We ran HSE06@PBE on monoclinic HfSi2N4 in #9 and found that its calculated minimum direct band gap is 3.300 eV.
We ran revPBE on YLuAl2O6 in P-3m1 (-1.2% biaxial strain in the (0001) plane) and found that its calculated minimum direct band gap is 4.151 eV.
When tetragonal VTaO5 in #107 (pressurized to 4 GPa) is calculated with rev-vdW-DF2, the calculated minimum direct band gap is 0.163 eV.
We ran GGA-PBEsol on GeSi2N4 in Pm (+1.5% uniaxial strain along [100]) and found that its calculated minimum direct band gap is 3.704 eV.